Simulation summary

formula  symmetry  case  functional  remark  result
NiAs-type IrSb  -  (10-10) slab  DFT (r2SCAN)  -  DFT-r2SCAN adsorption energy of atomic hydrogen -0.55 eV; DFT-r2SCAN adsorption energy of atomic sulfur -0.42 eV; r²SCAN adsorption energy difference ΔE_H* − ΔE_S* -0.13 eV
CuDySi  #194  -  DFT (r2SCAN)  -  DFT-r2SCAN adsorption energy of atomic hydrogen -1.14 eV; DFT-r2SCAN CO adsorption energy -1.41 eV; r2SCAN adsorption energy of H relative to that of CO 0.27 eV
higher manganese silicide Mn4Si7  -  (1 1 2) slab  DFT (r2SCAN)  -  DFT-r2SCAN adsorption energy of atomic hydrogen -0.32 eV; DFT-r2SCAN adsorption energy of atomic sulfur -1.87 eV; r²SCAN adsorption energy difference ΔE_H* − ΔE_S* 1.54 eV
Ti4AlN3 MAX phase  -  (10-10) slab  DFT (r2SCAN)  -  DFT-r2SCAN adsorption energy of atomic hydrogen -0.82 eV; DFT-r2SCAN OH adsorption energy -1.98 eV; r2SCAN adsorption energy of H relative to that of OH 1.16 eV
SnPd2Ba  #62  (1 0 1) slab  DFT (r2SCAN)  -  DFT-r2SCAN adsorption energy of atomic hydrogen -0.74 eV; DFT-r2SCAN CO adsorption energy -1.886 eV; r2SCAN adsorption energy of H relative to that of CO 1.15 eV
TiNiSi-type NiMnSi  -  (2 1 0) slab  DFT (r2SCAN)  -  DFT-r2SCAN adsorption energy of atomic hydrogen -0.70 eV
FeMn2Ge3  #65  (0 0 1) slab  DFT (r2SCAN)  -  DFT-r2SCAN adsorption energy of atomic hydrogen -0.90 eV; DFT-r2SCAN adsorption energy of atomic sulfur -1.78 eV; r²SCAN adsorption energy difference ΔE_H* − ΔE_S* 0.88 eV
RhCaO3  #63  (1 3 0) slab, slab: large  DFT (r2SCAN)  -  DFT-r2SCAN adsorption energy of atomic hydrogen -1.53 eV; DFT-r2SCAN CH3 adsorption energy -0.19 eV; r2SCAN adsorption energy of H relative to that of CH3 -1.35 eV
Ga2PtLi  #225  -  DFT (r2SCAN)  -  DFT-r2SCAN adsorption energy of atomic hydrogen -0.06 eV
ZrNb2C2  Immm  (103) surface  DFT (r2SCAN)  -  DFT-r2SCAN adsorption energy of atomic hydrogen -1.06 eV; DFT-r2SCAN OH adsorption energy -2.072 eV; r2SCAN adsorption energy of H relative to that of OH 1.02 eV
hexagonal GaMn3  -  (10-10) slab  DFT (r2SCAN)  -  DFT-r2SCAN adsorption energy of atomic hydrogen -0.46 eV; DFT-r2SCAN adsorption energy of atomic oxygen -1.40 eV; r²SCAN adsorption energy difference ΔE_H* − ΔE_O* 0.93 eV
Hf5YN6  #12  -  DFT (r2SCAN)  -  DFT-r2SCAN adsorption energy of atomic hydrogen -0.70 eV; DFT-r2SCAN adsorption energy of atomic nitrogen -0.04 eV; r²SCAN adsorption energy difference ΔE_H* − ΔE_N* -0.66 eV
YNiGe2  Cmcm  (110) surface, slab: large  DFT (r2SCAN)  -  DFT-r2SCAN adsorption energy of atomic hydrogen -0.374 eV
AuPd  #141  (1 1 2) slab, slab: large  DFT (r2SCAN)  -  DFT-r2SCAN adsorption energy of atomic hydrogen -0.51 eV; DFT-r2SCAN OOH adsorption energy 3.865 eV; r2SCAN adsorption energy of H relative to that of OOH -4.38 eV
Cd3Ag2Mg3  #189  (11-21) slab, slab: large  DFT (r2SCAN)  -  DFT-r2SCAN adsorption energy of atomic hydrogen -0.047 eV
Cu2As2O7  C2/c  (110) surface  DFT (r2SCAN)  -  DFT-r2SCAN adsorption energy of atomic hydrogen -0.76 eV
hexagonal MnNiGa  P63/mmc  (10-12) surface  DFT (r2SCAN)  -  DFT-r2SCAN adsorption energy of atomic hydrogen -0.636 eV; DFT-r2SCAN CO adsorption energy -1.72 eV; r2SCAN adsorption energy of H relative to that of CO 1.09 eV
NiCd  Fd-3m  (111) surface  DFT (r2SCAN)  -  DFT-r2SCAN adsorption energy of atomic hydrogen -0.38 eV; DFT-r2SCAN adsorption energy of atomic sulfur -1.466 eV; r²SCAN adsorption energy difference ΔE_H* − ΔE_S* 1.09 eV
NiLaAsO  #129  (1 0 2) slab, slab: large  DFT (r2SCAN)  -  DFT-r2SCAN adsorption energy of atomic hydrogen 0.03 eV; DFT-r2SCAN adsorption energy of atomic sulfur -0.882 eV; r²SCAN adsorption energy difference ΔE_H* − ΔE_S* 0.91 eV
Ru2BiO7  #24  (1 1 0) slab  DFT (r2SCAN)  -  DFT-r2SCAN adsorption energy of atomic hydrogen -2.16 eV; DFT-r2SCAN CH3 adsorption energy -0.41 eV; r2SCAN adsorption energy of H relative to that of CH3 -1.75 eV
UNi  I213  (110) surface  DFT (r2SCAN)  -  DFT-r2SCAN adsorption energy of atomic hydrogen -0.79 eV; DFT-r2SCAN adsorption energy of atomic sulfur -3.033 eV; r²SCAN adsorption energy difference ΔE_H* − ΔE_S* 2.24 eV
Ru2Mg3Pr4  #10  (1 0 0) slab  DFT (r2SCAN)  -  DFT-r2SCAN adsorption energy of atomic hydrogen -0.51 eV; DFT-r2SCAN CH3 adsorption energy 0.24 eV; r2SCAN adsorption energy of H relative to that of CH3 -0.75 eV
ZnNiZr4  #97  -  DFT (r2SCAN)  -  DFT-r2SCAN adsorption energy of atomic hydrogen -0.96 eV; DFT-r2SCAN adsorption energy of atomic oxygen -3.26 eV; r²SCAN adsorption energy difference ΔE_H* − ΔE_O* 2.29 eV
W3Ti  #225  (1 1 0) slab, slab: large  DFT (r2SCAN)  -  DFT-r2SCAN adsorption energy of atomic hydrogen -1.05 eV; DFT-r2SCAN adsorption energy of atomic sulfur -3.77 eV; r²SCAN adsorption energy difference ΔE_H* − ΔE_S* 2.72 eV
Ga3Nb2Hf3  #193  -  DFT (r2SCAN)  −1.58 eV and −1.28 eV on other faces  DFT-r2SCAN adsorption energy of atomic hydrogen -1.30 eV
HfZrRh2  Fm-3m  (110) surface, slab: large  DFT (r2SCAN)  -  DFT-r2SCAN adsorption energy of atomic hydrogen -0.683 eV
rock-salt TiC  Fm-3m  (100) surface  DFT (r2SCAN)  -  DFT-r2SCAN adsorption energy of atomic hydrogen -0.524 eV
Ti3CO2  #70  -  DFT (r2SCAN)  -  DFT-r2SCAN adsorption energy of atomic hydrogen -0.37 eV
InAu11Ba  #12  -  DFT (r2SCAN)  −0.28 eV and −0.22 eV on other faces  DFT-r2SCAN adsorption energy of atomic hydrogen -0.42 eV
Zr5C3N2  #166  (10-110) slab  DFT (r2SCAN)  -  DFT-r2SCAN adsorption energy of atomic hydrogen -0.31 eV
Pb2Pd  #140  (1 1 0) slab  DFT (r2SCAN)  -  DFT-r2SCAN adsorption energy of atomic hydrogen -0.04 eV; DFT-r2SCAN CO adsorption energy -0.79 eV; r2SCAN adsorption energy of H relative to that of CO 0.75 eV
Rh2Mg3Y4  #10  -  DFT (r2SCAN)  -  DFT-r2SCAN adsorption energy of atomic hydrogen -0.94 eV; DFT-r2SCAN CH3 adsorption energy -0.15 eV; r2SCAN adsorption energy of H relative to that of CH3 -0.79 eV